Simulation summary

Task: estimate the HSE06 result for F_O-F_O in monoclinic hafnia (No. 14) (charge -1, spin 1/2, on the O site with 3 Hf at a mean 2.08 Å and the O site with 3 Hf at a mean 2.08 Å, about C1 symmetry, nucleus: Hf with 5 O at 2.05 to 2.60 Å and 1 F at 2.23 Å, with the most spin) (remark: hardly checked against measurements for such a metal; the orbital term is left out, and may be large; the isotropic part lacks core polarization).
Answer: smallest-magnitude principal value of the ¹⁷⁷Hf hyperfine tensor 125 MHz, ¹⁷⁷Hf HFC principal value Aii (second largest in magnitude) 139 MHz and principal component of A(¹⁷⁷Hf) with the largest absolute value 149 MHz